Calculations on orthorhombic BaSrZn₂O₄ (space group Amm2, No. 38) with DFT-r2SCAN (remark: doubtful: the cell and its end members may not have kept one structure) yield a ΔH_mix relative to BaZnO₂ (Cmcm) and SrZnO₂ (Cmcm) of 10.13 meV/atom.